Relaxed structures from a DFT study of the etch step *Al + *OH + HF(g) + HF(g) → *Al-F + HF(g) + H2O(g) (HF turning OH into H2O, with a second HF as the proton's relay) on hydroxylated α-Al2O3(1-102), with 4.1 terminal OH and 4.1 bridging OH per nm²

They can include metastable forms, forms that only their symmetry keeps from distorting, and reference structures, such as a clean host or a free molecule. Many lattices were held, and may come from another functional. Learned potentials proposed many of the starting structures, and made any amorphous part.

A slab (60 Al, 2 F, 22 H and 100 O atoms), relaxed in r2SCAN+rVV10 with the first 65 atoms held:
184
Lattice="10.7983 0 0 0.6738 11.2722 0 0 0 27.5" pbc="T T F"
H 9.309 0.597 6
H 5.128 2.852 6.002
H 0.938 5.106 6
H 7.551 7.364 6.001
H 3.372 9.616 6.002
O 9.184 0.006 6.743
O 5 2.26 6.744
O 0.815 4.515 6.743
O 7.428 6.771 6.744
O 3.245 9.024 6.744
H 6.199 1.309 7.363
H 2.016 3.564 7.362
H 8.631 5.818 7.363
H 4.444 8.073 7.362
H 11.059 10.328 7.363
O 6.59 0.655 8.027
O 2.406 2.909 8.026
O 9.019 5.164 8.027
O 4.834 7.418 8.027
O 0.65 9.673 8.026
O 1.939 0.255 8.116
O 8.552 2.51 8.116
O 4.368 4.764 8.116
O 10.981 7.018 8.116
O 6.796 9.273 8.116
Al 8.48 0.653 8.254
Al 4.296 2.907 8.255
Al 10.91 5.162 8.255
Al 6.725 7.416 8.255
Al 2.541 9.671 8.255
Al 1.013 1.689 8.575
Al 7.627 3.944 8.575
Al 3.443 6.198 8.575
Al 10.056 8.452 8.575
Al 5.872 10.707 8.576
O 10.252 0.896 9.113
O 4.387 1.123 9.067
O 6.068 3.15 9.114
O 0.202 3.378 9.067
O 1.883 5.405 9.114
O 6.816 5.633 9.067
O 8.497 7.659 9.114
O 2.631 7.887 9.067
O 4.312 9.914 9.114
O 9.245 10.141 9.067
Al 2.867 0.288 9.807
Al 9.481 2.543 9.807
Al 5.297 4.797 9.807
Al 1.112 7.052 9.807
Al 7.726 9.306 9.807
Al 6.195 1.466 9.877
Al 2.01 3.721 9.877
Al 8.624 5.976 9.878
Al 4.439 8.23 9.877
Al 11.053 10.484 9.877
O 7.992 1.322 10.22
O 1.82 1.793 10.235
O 3.807 3.576 10.22
O 8.433 4.047 10.235
O 10.421 5.831 10.22
O 4.249 6.301 10.235
O 6.236 8.085 10.22
O 10.862 8.556 10.235
O 2.051 10.34 10.22
O 6.678 10.811 10.236
O 10.093 2.157 11.534
O 5.905 4.406 11.542
O 1.73 6.662 11.536
O 8.339 8.918 11.534
O 4.157 11.174 11.536
O 5.49 1.723 11.561
O 1.309 3.977 11.557
O 7.917 6.228 11.556
O 3.738 8.483 11.557
O 10.35 10.74 11.554
Al 8.586 0.926 11.899
Al 1.105 2.065 11.927
Al 4.406 3.189 11.907
Al 7.711 4.317 11.93
Al 11.017 5.436 11.901
Al 3.541 6.566 11.934
Al 6.828 7.684 11.901
Al 10.149 8.82 11.928
Al 2.65 9.941 11.899
Al 5.965 11.076 11.928
O 7.094 0.097 12.631
O 1.233 0.349 12.603
O 2.912 2.353 12.628
O 7.842 2.602 12.609
O 9.522 4.605 12.625
O 3.665 4.857 12.623
O 5.341 6.853 12.634
O 10.274 7.109 12.605
O 1.159 9.111 12.625
O 6.087 9.365 12.604
Al 3.035 0.639 13.298
Al 6.348 1.775 13.333
Al 9.647 2.898 13.301
Al 2.171 4.027 13.34
Al 5.463 5.148 13.347
Al 8.781 6.277 13.337
Al 1.292 7.396 13.304
Al 4.595 8.529 13.339
Al 7.896 9.647 13.298
Al 11.214 10.786 13.324
O 4.845 0.547 13.707
O 9.453 0.975 13.668
O 0.659 2.798 13.696
O 5.265 3.228 13.702
O 7.275 5.048 13.707
O 1.077 5.483 13.676
O 3.1 7.298 13.706
O 7.691 7.736 13.673
O 9.706 9.561 13.691
O 3.509 9.995 13.674
O 2.323 0.907 14.99
O 6.959 1.373 15.023
O 8.927 3.158 14.996
O 2.763 3.633 15.024
O 9.374 5.887 15.016
O 0.567 7.67 14.987
O 5.195 8.145 15.014
O 7.178 9.92 14.982
O 1.007 10.401 15.01
O 4.787 5.399 15.062
Al 8.784 1.225 15.344
Al 5.437 0.112 15.418
Al 1.272 2.405 15.419
Al 4.574 3.531 15.398
Al 7.865 4.674 15.447
Al 0.367 5.753 15.351
Al 6.982 7.975 15.356
Al 10.323 9.168 15.417
Al 2.802 10.243 15.351
Al 3.738 6.892 15.451
O 0.494 4.056 16.105
O 7.123 6.31 16.129
O 8.804 8.341 16.142
O 2.928 8.575 16.116
O 9.549 10.818 16.11
O 10.553 1.572 16.157
O 4.7 1.807 16.172
O 6.372 3.782 16.213
O 2.174 6.083 16.159
O 4.605 10.595 16.161
Al 3.114 1.009 16.645
Al 9.737 3.271 16.649
Al 1.38 7.77 16.645
Al 7.994 10.002 16.632
Al 6.52 2.005 16.808
Al 2.226 4.308 16.947
Al 5.613 5.542 16.913
Al 8.887 6.565 16.974
Al 4.701 8.808 16.979
Al 11.32 11.051 16.969
O 6.391 0.166 17.103
O 2.19 2.44 17.115
O 8.817 4.7 17.121
O 4.591 6.985 17.118
O 11.246 9.203 17.108
O 8.362 2.034 17.199
O 4.101 4.298 17.207
O 10.776 6.555 17.19
O 6.602 8.802 17.189
O 2.407 11.063 17.2
H 8.767 1.368 17.859
H 4.315 3.706 17.943
H 0.364 5.903 17.864
H 7.048 8.154 17.853
H 2.814 10.41 17.866
O 9.922 0.436 18.472
O 1.543 4.939 18.476
O 8.234 7.293 18.475
O 4.022 9.51 18.485
O 5.929 2.255 18.63
F 6.18 5.299 18.56
H 5.872 1.339 18.945
H 7.877 6.689 19.129
H 6.551 2.768 19.23
H 1.376 4.34 19.206
H 3.889 8.926 19.235
H 10.465 11.119 19.217
H 7.029 4.51 19.307
F 7.456 3.819 19.876

A slab (60 Al, 2 F, 22 H and 100 O atoms), relaxed in r2SCAN+rVV10 with the first 65 atoms held:
184
Lattice="10.7983 0 0 0.6738 11.2722 0 0 0 27.5" pbc="T T F"
H 9.309 0.597 6
H 5.128 2.852 6.002
H 0.938 5.106 6
H 7.551 7.364 6.001
H 3.372 9.616 6.002
O 9.184 0.006 6.743
O 5 2.26 6.744
O 0.815 4.515 6.743
O 7.428 6.771 6.744
O 3.245 9.024 6.744
H 6.199 1.309 7.363
H 2.016 3.564 7.362
H 8.631 5.818 7.363
H 4.444 8.073 7.362
H 11.059 10.328 7.363
O 6.59 0.655 8.027
O 2.406 2.909 8.026
O 9.019 5.164 8.027
O 4.834 7.418 8.027
O 0.65 9.673 8.026
O 1.939 0.255 8.116
O 8.552 2.51 8.116
O 4.368 4.764 8.116
O 10.981 7.018 8.116
O 6.796 9.273 8.116
Al 8.48 0.653 8.254
Al 4.296 2.907 8.255
Al 10.91 5.162 8.255
Al 6.725 7.416 8.255
Al 2.541 9.671 8.255
Al 1.013 1.689 8.575
Al 7.627 3.944 8.575
Al 3.443 6.198 8.575
Al 10.056 8.452 8.575
Al 5.872 10.707 8.576
O 10.252 0.896 9.113
O 4.387 1.123 9.067
O 6.068 3.15 9.114
O 0.202 3.378 9.067
O 1.883 5.405 9.114
O 6.816 5.633 9.067
O 8.497 7.659 9.114
O 2.631 7.887 9.067
O 4.312 9.914 9.114
O 9.245 10.141 9.067
Al 2.867 0.288 9.807
Al 9.481 2.543 9.807
Al 5.297 4.797 9.807
Al 1.112 7.052 9.807
Al 7.726 9.306 9.807
Al 6.195 1.466 9.877
Al 2.01 3.721 9.877
Al 8.624 5.976 9.878
Al 4.439 8.23 9.877
Al 11.053 10.484 9.877
O 7.992 1.322 10.22
O 1.82 1.793 10.235
O 3.807 3.576 10.22
O 8.433 4.047 10.235
O 10.421 5.831 10.22
O 4.249 6.301 10.235
O 6.236 8.085 10.22
O 10.862 8.556 10.235
O 2.051 10.34 10.22
O 6.678 10.811 10.236
O 10.096 2.154 11.535
O 5.909 4.408 11.536
O 1.728 6.664 11.535
O 8.337 8.921 11.537
O 4.152 11.172 11.538
O 5.491 1.719 11.557
O 1.308 3.975 11.557
O 7.92 6.233 11.556
O 3.738 8.485 11.559
O 10.351 10.738 11.556
Al 8.589 0.923 11.899
Al 1.11 2.058 11.93
Al 4.404 3.181 11.903
Al 7.716 4.315 11.928
Al 11.018 5.436 11.899
Al 3.538 6.567 11.931
Al 6.828 7.69 11.901
Al 10.148 8.825 11.928
Al 2.653 9.947 11.904
Al 5.958 11.078 11.925
O 7.094 0.097 12.634
O 1.234 0.348 12.618
O 2.912 2.346 12.631
O 7.845 2.599 12.609
O 9.525 4.604 12.624
O 3.662 4.854 12.615
O 5.341 6.856 12.631
O 10.273 7.113 12.603
O 1.157 9.115 12.629
O 6.087 9.367 12.611
Al 3.031 0.638 13.329
Al 6.354 1.768 13.333
Al 9.657 2.892 13.298
Al 2.163 4.023 13.334
Al 5.466 5.146 13.322
Al 8.781 6.284 13.327
Al 1.288 7.401 13.302
Al 4.592 8.533 13.343
Al 7.892 9.653 13.307
Al 11.218 10.783 13.338
O 4.846 0.546 13.701
O 9.453 0.97 13.67
O 0.666 2.787 13.7
O 5.267 3.225 13.676
O 7.277 5.053 13.693
O 1.075 5.485 13.671
O 3.096 7.297 13.7
O 7.692 7.743 13.678
O 9.702 9.563 13.7
O 3.51 9.996 13.686
O 2.36 0.895 15.046
O 6.959 1.361 15.033
O 8.932 3.155 14.986
O 2.756 3.631 15.011
O 4.773 5.397 15.031
O 9.37 5.888 15.01
O 0.558 7.67 14.987
O 5.197 8.131 15.017
O 7.168 9.932 15.003
O 1.006 10.403 15.027
Al 8.783 1.221 15.346
Al 4.555 3.503 15.35
Al 0.364 5.753 15.344
Al 5.406 0.129 15.413
Al 1.306 2.375 15.433
Al 7.885 4.673 15.419
Al 3.722 6.891 15.435
Al 6.986 7.982 15.359
Al 10.312 9.169 15.428
Al 2.821 10.271 15.384
O 4.714 1.823 16.132
O 6.375 3.806 16.141
O 0.493 4.061 16.097
O 7.125 6.308 16.123
O 2.927 8.559 16.101
O 9.531 10.818 16.125
O 10.558 1.568 16.158
O 2.169 6.084 16.152
O 8.788 8.341 16.159
O 4.617 10.56 16.18
Al 9.748 3.262 16.632
Al 1.375 7.775 16.64
Al 7.975 10.017 16.652
Al 3.161 1.001 16.843
Al 6.517 2.041 16.81
Al 5.602 5.511 16.789
Al 2.21 4.312 16.929
Al 8.884 6.554 16.974
Al 4.687 8.776 16.973
Al 11.319 11.048 16.975
O 2.18 2.463 17.127
O 8.817 4.687 17.111
O 4.613 6.941 17.112
O 11.231 9.196 17.113
O 6.352 0.19 17.159
O 8.361 2.032 17.182
O 4.094 4.296 17.164
O 10.772 6.553 17.189
O 6.592 8.808 17.213
O 2.393 11.034 17.224
H 8.753 1.374 17.856
H 4.282 3.666 17.869
H 0.367 5.902 17.859
H 7.015 8.149 17.869
H 2.764 10.371 17.893
H 4.963 0.306 18.217
O 9.921 0.446 18.473
O 4.092 0.725 18.502
F 6.056 2.689 18.476
O 1.558 4.949 18.475
F 6.215 5.017 18.52
O 8.203 7.231 18.486
O 3.953 9.345 18.496
H 6.257 3.974 18.557
H 4.358 1.521 18.98
H 1.357 4.323 19.173
H 7.927 6.604 19.157
H 3.808 8.685 19.177
H 10.467 11.141 19.228

A slab (60 Al, 1 F, 19 H and 99 O atoms), relaxed in r2SCAN+rVV10 with the first 65 atoms held:
179
Lattice="10.7983 0 0 0.6738 11.2722 0 0 0 27.5" pbc="T T F"
H 9.309 0.597 6
H 5.128 2.852 6.002
H 0.938 5.106 6
H 7.551 7.364 6.001
H 3.372 9.616 6.002
O 9.184 0.006 6.743
O 5 2.26 6.744
O 0.815 4.515 6.743
O 7.428 6.771 6.744
O 3.245 9.024 6.744
H 6.199 1.309 7.363
H 2.016 3.564 7.362
H 8.631 5.818 7.363
H 4.444 8.073 7.362
H 11.059 10.328 7.363
O 6.59 0.655 8.027
O 2.406 2.909 8.026
O 9.019 5.164 8.027
O 4.834 7.418 8.027
O 0.65 9.673 8.026
O 1.939 0.255 8.116
O 8.552 2.51 8.116
O 4.368 4.764 8.116
O 10.981 7.018 8.116
O 6.796 9.273 8.116
Al 8.48 0.653 8.254
Al 4.296 2.907 8.255
Al 10.91 5.162 8.255
Al 6.725 7.416 8.255
Al 2.541 9.671 8.255
Al 1.013 1.689 8.575
Al 7.627 3.944 8.575
Al 3.443 6.198 8.575
Al 10.056 8.452 8.575
Al 5.872 10.707 8.576
O 10.252 0.896 9.113
O 4.387 1.123 9.067
O 6.068 3.15 9.114
O 0.202 3.378 9.067
O 1.883 5.405 9.114
O 6.816 5.633 9.067
O 8.497 7.659 9.114
O 2.631 7.887 9.067
O 4.312 9.914 9.114
O 9.245 10.141 9.067
Al 2.867 0.288 9.807
Al 9.481 2.543 9.807
Al 5.297 4.797 9.807
Al 1.112 7.052 9.807
Al 7.726 9.306 9.807
Al 6.195 1.466 9.877
Al 2.01 3.721 9.877
Al 8.624 5.976 9.878
Al 4.439 8.23 9.877
Al 11.053 10.484 9.877
O 7.992 1.322 10.22
O 1.82 1.793 10.235
O 3.807 3.576 10.22
O 8.433 4.047 10.235
O 10.421 5.831 10.22
O 4.249 6.301 10.235
O 6.236 8.085 10.22
O 10.862 8.556 10.235
O 2.051 10.34 10.22
O 6.678 10.811 10.236
O 10.094 2.151 11.537
O 5.913 4.411 11.537
O 1.726 6.666 11.533
O 8.334 8.914 11.543
O 4.157 11.172 11.536
O 5.492 1.721 11.557
O 1.308 3.973 11.553
O 7.917 6.232 11.561
O 3.738 8.486 11.558
O 10.346 10.739 11.56
Al 8.581 0.923 11.908
Al 1.105 2.056 11.928
Al 4.408 3.179 11.899
Al 7.72 4.306 11.925
Al 11.018 5.429 11.895
Al 3.536 6.573 11.927
Al 6.833 7.702 11.907
Al 10.141 8.829 11.929
Al 2.647 9.947 11.902
Al 5.969 11.075 11.935
O 7.095 0.087 12.63
O 1.232 0.348 12.609
O 2.916 2.35 12.626
O 7.84 2.601 12.603
O 9.522 4.603 12.62
O 3.663 4.859 12.604
O 5.341 6.862 12.63
O 10.276 7.11 12.602
O 1.153 9.118 12.63
O 6.094 9.365 12.625
Al 3.049 0.638 13.306
Al 6.347 1.765 13.338
Al 9.653 2.879 13.304
Al 2.179 4.013 13.326
Al 5.461 5.147 13.303
Al 8.775 6.284 13.308
Al 1.279 7.408 13.293
Al 4.601 8.535 13.339
Al 11.204 10.798 13.341
Al 7.89 9.661 13.352
O 4.853 0.535 13.705
O 9.442 0.977 13.695
O 0.667 2.799 13.697
O 5.263 3.236 13.677
O 7.273 5.059 13.71
O 1.095 5.477 13.656
O 3.088 7.306 13.698
O 7.695 7.736 13.706
O 9.705 9.552 13.707
O 3.51 9.993 13.673
O 2.322 0.91 14.993
O 6.943 1.378 14.998
O 8.95 3.177 14.972
O 2.76 3.641 15.02
O 4.755 5.424 14.996
O 9.417 5.872 14.975
O 0.555 7.655 14.992
O 5.19 8.147 15.027
O 1.018 10.401 15.019
O 7.217 9.91 15.07
Al 0.445 5.703 15.324
Al 2.821 10.262 15.345
Al 8.711 1.236 15.41
Al 1.272 2.411 15.433
Al 4.562 3.475 15.366
Al 7.849 4.589 15.407
Al 3.704 6.914 15.42
Al 6.996 8.056 15.402
Al 10.278 9.163 15.439
Al 5.503 0.156 15.464
O 4.683 1.813 16.119
O 0.491 4.047 16.132
O 2.922 8.564 16.101
O 9.557 10.803 16.114
O 10.58 1.562 16.175
O 6.351 3.847 16.161
O 2.172 6.08 16.161
O 7.139 6.343 16.199
O 8.8 8.265 16.209
O 4.598 10.595 16.163
Al 3.143 1.016 16.648
Al 1.365 7.773 16.641
Al 9.697 3.232 16.67
Al 5.545 5.519 16.657
Al 8.993 6.489 16.651
Al 4.647 8.822 16.946
Al 8.044 10.068 16.945
Al 11.346 11.044 16.857
Al 6.535 2.059 17.027
Al 2.277 4.284 16.991
O 6.348 0.236 17.125
O 2.204 2.441 17.125
O 8.812 4.733 17.091
O 4.617 6.955 17.117
O 11.254 9.204 17.1
O 8.369 2.053 17.151
O 4.162 4.304 17.211
O 10.759 6.562 17.224
O 6.521 8.833 17.216
O 2.4 11.072 17.206
H 4.582 3.644 17.871
H 0.357 5.883 17.872
H 2.786 10.409 17.87
H 6.711 8.314 18.007
H 9.211 1.01 18.18
O 9.866 0.302 18.489
O 5.762 2.762 18.488
O 1.552 4.97 18.479
O 3.961 9.444 18.479
F 8.654 9.778 18.535
H 9.948 10.826 18.761
H 3.781 8.836 19.198
H 5.643 2.2 19.256
H 1.446 4.415 19.254

A slab (60 Al, 1 F, 19 H and 99 O atoms), relaxed in r2SCAN+rVV10 with the first 65 atoms held:
179
Lattice="10.7983 0 0 0.6738 11.2722 0 0 0 27.5" pbc="T T F"
H 9.309 0.597 6
H 5.128 2.852 6.002
H 0.938 5.106 6
H 7.551 7.364 6.001
H 3.372 9.616 6.002
O 9.184 0.006 6.743
O 5 2.26 6.744
O 0.815 4.515 6.743
O 7.428 6.771 6.744
O 3.245 9.024 6.744
H 6.199 1.309 7.363
H 2.016 3.564 7.362
H 8.631 5.818 7.363
H 4.444 8.073 7.362
H 11.059 10.328 7.363
O 6.59 0.655 8.027
O 2.406 2.909 8.026
O 9.019 5.164 8.027
O 4.834 7.418 8.027
O 0.65 9.673 8.026
O 1.939 0.255 8.116
O 8.552 2.51 8.116
O 4.368 4.764 8.116
O 10.981 7.018 8.116
O 6.796 9.273 8.116
Al 8.48 0.653 8.254
Al 4.296 2.907 8.255
Al 10.91 5.162 8.255
Al 6.725 7.416 8.255
Al 2.541 9.671 8.255
Al 1.013 1.689 8.575
Al 7.627 3.944 8.575
Al 3.443 6.198 8.575
Al 10.056 8.452 8.575
Al 5.872 10.707 8.576
O 10.252 0.896 9.113
O 4.387 1.123 9.067
O 6.068 3.15 9.114
O 0.202 3.378 9.067
O 1.883 5.405 9.114
O 6.816 5.633 9.067
O 8.497 7.659 9.114
O 2.631 7.887 9.067
O 4.312 9.914 9.114
O 9.245 10.141 9.067
Al 2.867 0.288 9.807
Al 9.481 2.543 9.807
Al 5.297 4.797 9.807
Al 1.112 7.052 9.807
Al 7.726 9.306 9.807
Al 6.195 1.466 9.877
Al 2.01 3.721 9.877
Al 8.624 5.976 9.878
Al 4.439 8.23 9.877
Al 11.053 10.484 9.877
O 7.992 1.322 10.22
O 1.82 1.793 10.235
O 3.807 3.576 10.22
O 8.433 4.047 10.235
O 10.421 5.831 10.22
O 4.249 6.301 10.235
O 6.236 8.085 10.22
O 10.862 8.556 10.235
O 2.051 10.34 10.22
O 6.678 10.811 10.236
O 10.095 2.154 11.537
O 5.91 4.408 11.537
O 1.726 6.663 11.537
O 8.34 8.918 11.536
O 4.155 11.173 11.537
O 5.491 1.721 11.558
O 1.307 3.975 11.557
O 7.921 6.23 11.557
O 3.736 8.485 11.557
O 10.35 10.739 11.557
Al 8.588 0.925 11.901
Al 1.106 2.06 11.93
Al 4.402 3.179 11.901
Al 7.72 4.315 11.93
Al 11.017 5.434 11.901
Al 3.535 6.569 11.93
Al 6.832 7.689 11.901
Al 10.149 8.824 11.929
Al 2.648 9.944 11.902
Al 5.964 11.078 11.93
O 7.095 0.095 12.629
O 1.231 0.348 12.609
O 2.911 2.349 12.63
O 7.845 2.602 12.608
O 9.525 4.603 12.629
O 3.66 4.855 12.608
O 5.34 6.857 12.628
O 10.274 7.11 12.608
O 1.156 9.112 12.628
O 6.089 9.365 12.608
Al 3.037 0.635 13.309
Al 6.354 1.77 13.337
Al 9.651 2.889 13.307
Al 2.169 4.025 13.338
Al 5.466 5.144 13.305
Al 8.782 6.28 13.336
Al 1.282 7.398 13.306
Al 4.598 8.534 13.336
Al 7.897 9.652 13.305
Al 11.212 10.788 13.337
O 4.846 0.545 13.704
O 9.449 0.975 13.68
O 0.663 2.797 13.701
O 5.264 3.228 13.679
O 7.275 5.051 13.699
O 1.08 5.483 13.679
O 3.091 7.305 13.699
O 7.693 7.737 13.677
O 9.706 9.56 13.7
O 3.509 9.993 13.68
O 2.325 0.904 15.002
O 6.948 1.381 15.021
O 8.935 3.156 14.999
O 2.766 3.632 15.022
O 4.748 5.41 14.999
O 9.378 5.885 15.018
O 0.567 7.666 14.998
O 5.193 8.138 15.018
O 7.181 9.918 14.995
O 1.01 10.395 15.02
Al 5.458 0.144 15.433
Al 8.749 1.23 15.362
Al 1.275 2.404 15.432
Al 4.564 3.482 15.359
Al 7.891 4.661 15.429
Al 0.376 5.741 15.36
Al 3.703 6.916 15.43
Al 6.991 7.996 15.359
Al 10.32 9.17 15.431
Al 2.807 10.248 15.363
O 4.691 1.804 16.143
O 0.503 4.054 16.122
O 7.122 6.31 16.118
O 2.934 8.56 16.121
O 9.549 10.816 16.121
O 10.552 1.574 16.169
O 6.367 3.832 16.167
O 2.183 6.08 16.167
O 8.799 8.336 16.168
O 4.611 10.589 16.167
Al 5.565 5.519 16.648
Al 3.127 1.003 16.667
Al 9.74 3.259 16.66
Al 1.374 7.768 16.658
Al 7.989 10.02 16.656
Al 6.466 2.026 16.966
Al 2.261 4.297 16.973
Al 8.889 6.551 16.977
Al 4.704 8.802 16.981
Al 11.318 11.058 16.981
O 6.387 0.179 17.106
O 2.203 2.442 17.12
O 8.816 4.694 17.118
O 4.634 6.945 17.117
O 11.248 9.202 17.118
O 8.347 2.04 17.21
O 4.162 4.301 17.211
O 10.779 6.548 17.204
O 6.595 8.8 17.202
O 2.41 11.057 17.208
H 8.743 1.384 17.879
H 4.511 3.649 17.865
H 0.374 5.895 17.873
H 6.99 8.147 17.87
H 2.804 10.402 17.877
F 5.803 2.609 18.45
O 9.935 0.444 18.483
O 1.568 4.952 18.485
O 8.18 7.202 18.483
O 3.985 9.452 18.48
H 1.461 4.377 19.245
H 8.067 6.627 19.242
H 10.493 11.149 19.247
H 3.899 8.896 19.256
